Formula; Theory; Result
O on Re–Rh–Re(0001) under +3% strain; the mean of r2SCAN and BEEF-vdW; "O chemisorption energy at 1/4 ML -3.79 eV; adsorption energy of oxygen on increasing the coverage from 1/4 to 1/2 ML -3.53 eV; adsorption energy E_ads of the O added between 1/2 and 1 ML -3.20 eV; adsorption-induced work-function shift ΔΦ at θ = 1/4 ML -0.07 eV; perpendicular O vibrational frequency at 1/4 ML 485 cm-1; energy to exchange the top two layers with adsorbed oxygen 0.21 eV/atom"
Σ3(111) grain boundary in Cu with O at interstitial site 1 and vacancies at both the loose and the tight site, in a 4-fold supercell; PET-MAD (a learned potential); "segregation energy per point defect -0.52 eV; boundary energy γ 0.616 J m-2; excess volume V_ex 0.899 angstrom"
Si0.5Ge0.5 contacted by amorphous Ti0.50(Si,Ge)0.50 with antimony substituted for germanium at site 17 of the film (adjacent to 5 Ti, 1 Ge and 3 Si, wide sample 3); PET-MAD (a learned potential, unrelaxed); segregation energy with respect to a bulk site 0.127 eV
silicon contacted by amorphous Ti0.50Si0.50 (sample 10) with B in place of Si at site 2 of plane 3 (4 neighboring Si atoms); r²SCAN; "volume change on adding the dopant -9.72 Å^3; energy remaining after the dopant is removed 0.00066 eV; magnitude of the irreversible volume change left after dopant removal 0.072 Å^3"
O hopping along Si⁰-Si¹⁺-O at a Si(001)/SiO2 interface, model A (entry 29: Si-Si 2.37 Å, Si-O-Si 141°) at -3.0% strain; PET-MAD (a learned potential); "total-energy change for the migration step 4.65 eV; migration barrier E_m 4.85 eV"
C migrating via a 119° Si⁴⁺-O-Si⁴⁺ linkage (across linkage 1) in model A of the amorphous SiO2 network; PET-MAD (a learned potential); "form. energy w.r.t. the atom in c-Si 3.88 eV; total-energy change for the migration step 0.0753 eV"
the insertion of Ga(PH2) into H3Ge-Cl; ωB97M-V (Psi4); "well depth of the reactant complex 21.61 kJ mol⁻¹; ΔE‡ for insertion 45.25 kJ mol⁻¹; reaction energy ΔE -131.06 kJ mol⁻¹"
Ga for Si in plane 1 (site 5, with 1 Ti and 4 Si as neighbours) at a contact of amorphous Ti0.50Si0.50 on Si, wide sample 6; a tunnelling model on r2SCAN (VASP, relaxed); log base 10 of the area-specific contact resistance in Ω cm² -8.98
Ru(10-15) GB; LDA (CP2K, unrelaxed, minimal basis); resistance-area product 0.5243 fΩ m²
Co Σ3(111) GB with a vacancy at the tight site (5× supercell); PET-MAD (a learned potential); "segregation energy per point defect -0.111 eV; boundary energy γ 1.19 J m-2; excess volume V_ex 0.313 angstrom"
atomic oxygen on the Pt monolayer supported on Sc(0001); PET-MAD (a learned potential); "O chemisorption energy at 1/4 ML -7.45 eV; adsorption energy of oxygen on increasing the coverage from 1/4 to 1/2 ML -6.63 eV; adsorption energy E_ads of the O added between 1/2 and 1 ML 5.75 eV; perpendicular O vibrational frequency at 1/4 ML 251 cm-1"
Mo Σ3(111) GB with a vacancy at the tight site (2× supercell); r2SCAN (CP2K, on a learned potential's structure); resistance-area product 0.828 fΩ m²
Si migration along Si⁴⁺–O–Si⁴⁺ in a-SiO2 (model G, crossing 20, ∠Si–O–Si = 129°); PET-MAD (a learned potential); "total-energy change for the migration step -0.132 eV; migration barrier E_m 0.655 eV"
O adsorbed on monolayer V on Fe(110) under -0.8% strain; r2SCAN (VASP); "O chemisorption energy at 1/4 ML -5.27 eV; adsorption energy of oxygen on increasing the coverage from 1/4 to 1/2 ML -4.18 eV; adsorption energy E_ads of the O added between 1/2 and 1 ML -3.09 eV"
Σ27(115) grain boundary in Ir, second form, with its tight atom taken out; LDA (CP2K, on a learned potential's structure); resistance-area product 0.6156 fΩ m²
Σ = 11 (113) CSL boundary in iridium with H inserted in void 1 and Cl in place of the tightly packed Ir atom; r²SCAN; "segregation energy per point defect -1.39 eV; boundary energy γ -3.02 J m-2; excess volume V_ex 1.73 angstrom; resistance-area product 0.6914 fΩ m²"